Calculated properties

Compound	Space group	Case	Functional	Remark	Result
monoclinic Ga₂O₃	-	Ca_Ga-Hᵢ associate, 6-coordinate Ga site, mean Ga–O bond length 2.00 Å, spin-only moments 1 μB (charge +1) and 0 μB (charge 0)	HISS	the host also self-traps holes; such barriers missed their lab check, and real ones can be far lower	classical activation energy for hole capture at charge 0, from the CC diagram 0.01 eV; hole capture barrier from Marcus theory (initial charge state 0) 0.02 eV
AlN	P6₃mc	ordered B-for-Al substitution (1 per 4 Al sites), wurtzite structure, neutral Al₃BN₄ supercell, space group Cm, B occupying complete (0001) planes	r²SCAN	B has broken a bond, so the cell is no longer wurtzite	average lattice parameter a referred to the host unit cell 3.107 Å; ⟨b⟩ of the host's cell 2.875 Å; c_avg (host-cell basis) 4.860 Å; average angle β of the host's unit cell 85.47 degrees; mean cell angle γ of the host's cell 117.56 degrees
nitrogen vacancy near the Si₃N₄/Si(111) interface	-	3.6 Å from interface 2 in a-Si₃N₄, coordinated by 3 Si	TASK	one site in one model; one charge is only metastable; includes a wider rearrangement of the stack; its rebonding leaves an atom further out short of a bond; not converged with the cell's size; the same calculation in HSE06 missed its lab check	E(+1/-1) − EV, with EV of Si 1.04 eV
bare a-Al₂O₃	-	surface Al atom (bonded to 3 O, and to S of the adsorbate; 0.2 Å below the adsorbate-free surface's top heavy atom) beside intact adsorbed EtSH, coverage = 0.90/nm2	r²SCAN+rVV10	one small patch, and a learned potential made the glass; at best metastable, as a reacted form is lower	minimum Al–O bond length 1.69 Å; maximum bond distance r_max(Al–O) 1.80 Å; Al–S bond length to the adsorbate 2.43 Å
HfZrO4	Pc	Si on Hf's site next to Ta on Hf's site, polar orthorhombic phase, Hf and Zr in alternate (001) planes, charge 0, spin 1/2, about C1 symmetry, nucleus: Zr with 7 O at 2.06 to 2.26 Å, 3.35 Å from the atom with the most spin	DD-PBE0 on HSE06 geometries	hardly checked against measurements for such a metal; this charge is never the stable one; the isotropic part lacks core polarization	axial hyperfine parameter b of ⁹¹Zr (defined by A∥ = a + 2b) -0.82 MHz
F-modified Ge(100) (12.5 F atoms/nm² added to the clean p(2×2) buckled-dimer surface)	-	recoil ejection of GeF from the surface, GeF kicked collectively along the outward normal, 2 Ge–Ge + 2 Ge–F bonds to the surface, Ge depth 1.73 Å below the top atom, cell area 1.28 nm², 0 K	r²SCAN	this method missed its lab check on differences between elements' cohesive energies	neutral GeF removal energy at frozen geometry 5.15 eV
amorphous In-Zn oxide (In:Zn = 2:1)	-	In atom (bonded to 5 O; to 6 O without the defect; 2.60 Å from the defect) at an O vacancy (charge +2; the missing O was bonded to 3 In and 1 Zn; nearest metals Zn at 2.0 Å, In at 2.4 Å, In at 2.5 Å, In at 2.6 Å and In at 3.3 Å)	LAK on r²SCAN geometries	such values missed their lab check, which had only other elements; a learned potential made the glass	C_Q (e²qQ/h) of ¹¹⁵In 364 MHz
amorphous Ta2O5 with 4.7 OH per nm²	-	surface O atom (bonded to H and 3 Ta; 2.6 Å below the adsorbate-free surface's top heavy atom) beside the adsorbed product of the step O-H* + O-Ta(NtBu)(NEt2)2* → (O)2Ta(NtBu)(NEt2)* + HNEt2 (earlier: Ta(NtBu)(NEt2)3 binds at O-H and loses NEt2 as HNEt2), coverage 0.79 per nm²	r²SCAN+rVV10	one small patch, and a learned potential made the glass; the surface is metastable, as it has a lower form; the product may have lower forms	bonded O–H distance 0.97 Å; minimum O–Ta bond length 2.24 Å; maximum bond distance r_max(O–Ta) 2.38 Å
reaction Al(Me-amd)(C2H5)* → Al(C2H5)* + Me-amd* on Al/Cu-terminated η2-CuAl(001) (axes b < c < a)	-	Me-amd: N,N'-dimethylacetamidinate	harmonic transition-state theory on rev-vdW-DF2	this method missed its lab check on barriers	log₁₀ of the forward rate constant kf (s⁻¹) at 200 °C 2.6; log₁₀ of the forward rate constant kf (s⁻¹) at 300 °C 4.6; log₁₀ of the forward rate constant kf (s⁻¹) at 400 °C 6.0; base-10 logarithm of the per-site reverse rate constant in s⁻¹ at 300 °C and unit coverages 7.1
aqueous cleavage of the Si-H bond of SiH-H on an edge of a ten-atom cage cut from silicon and capped with H, as on a (100) face (a cluster model of silicon) by HF2⁻ with NH4⁺	-	extra explicit H2O: 3, etchant: 1 mol/L, preassociated, mechanism: associative	PBE0-D3(BJ)/SMD//B3LYP-D4	this method missed its lab check	Δ‡G at 25 °C (greatest increase from the reactants or any preceding local minimum) 85.0 kJ mol⁻¹; decadic logarithm of the Eyring–Polanyi rate per bond in s⁻¹ at 25 °C with the pre-formed etchant complex at 1 mol dm⁻³ -2.1
the third transition state in the aqueous oxidation of the Si-H bond of Si(SiH3)2(OH)-H (a cluster model of silicon) by H2O2 with HCl	-	3 further explicit waters, etchant at 1 mol/L, its parts already together, multistep oxidation; at this point: H-O forms, Si-H breaks, O-O breaks and 3 H transfers	ωB97M-V/SMD//B3LYP-D4	-	Wiberg bond index of the Si–H bond to the leaving group 0.63; intrinsic atomic orbital partial charge on the central silicon atom 0.76 e; intrinsic atomic orbital (IAO) charge of the departing hydrogen -0.18 e
interfacial P in the Mo(110)/N-TaN(0001) coincidence interface (N-terminated TaN, WC structure type)	-	substituting on the most open Mo site, one solute atom per 1.05 nm², matched at 15:14 surface cells, rotated by 0.4°, TaN strained by 1.4% and -0.7%	r²SCAN	not checked against measurements; an idealized interface, with no sites tried inside the TaN	E_seg relative to a substitutional site in bulk Mo (negative if bound) -0.41 eV
gas-phase formation of Ir(OOH)Cl₂ and HCl from IrCl₃ and H₂O₂ by protonolysis	-	-	PBE0-D3(BJ)//ωB97X-D3(BJ)	the same calculation in ωB97M-V missed its lab check on transition metals' reaction enthalpies; a ground state's spin is unsure; strong spin-orbit coupling is left out	heat of reaction ΔH at 298 K 13.1 kJ mol⁻¹
TaN	P-6m2	Br migration by the interstitial mechanism, at rest Br takes a site of N and pushes that atom out, in the slowest direction, within the (001) plane	r²SCAN+rVV10 + harmonic transition-state theory on rescaled r²SCAN geometries and vibrations	not checked against measurements; the small cell strains the interstitial, raising its energy; the small cell strains the saddle, raising its energy; a lower path may have been missed; most of the impurity would be trapped at vacancies, so a measured diffusivity would be lower; reaching this path from the most stable site may cost more	log₁₀[D(100 °C)/(m² s⁻¹)] -88.7; log₁₀[D(400 °C)/(m² s⁻¹)] -52.2; log₁₀[D(800 °C)/(m² s⁻¹)] -35.2; effective activation energy of diffusivity, −kB d(ln D)/d(1/T), at 400 °C 6.07 eV; log₁₀[D₀/(m² s⁻¹)] at 400 °C -6.7
O vacancy near the interface of monoclinic ZrO₂(001) on amorphous SiO₂	-	interface 2, 5.9 Å deep in monoclinic ZrO₂, 3 bonds to Zr	r²SCAN	one site in one model; one charge is only metastable; the same calculation in HSE06 missed its lab check	Fermi level above the monoclinic ZrO₂ VBM at which charge states 0 and -1 have equal formation energy 4.23 eV; Fermi level above the monoclinic ZrO₂ VBM at which charge states -1 and -2 have equal formation energy 4.37 eV
clean Ni(111) single-crystal surface	-	ordered monolayer of the carboxylic acid C13H10O2 (R-COOH → RCOO* + ½ H2, R = biphenyl-4-yl), areal density 3.85 nm⁻², 2-molecule supercell	rev-vdW-DF2	-	⟨N_bonds⟩ (molecule–surface) 2 per molecule; average O–Ni bond length (molecule–surface) 1.92 Å